DFT results

At the r2SCAN level, a neutral O interstitial defect in AlPd2ScSr in No. 119 (25 atoms per supercell) shows a largest shift of a host atom of 0.455 Å.
At the PBEsol level, substitutional N on the O site (site 2 of 2) in GeO2 in No. 82 (1/24 substitution) shows a substitution energy of 4.72 eV.
According to LDA, Al2TiV in No. 139 has a calculated band gap of 0.00 eV.
According to WC, MoRh3Zn2 in No. 123 has a calculated band gap of 0.00 eV.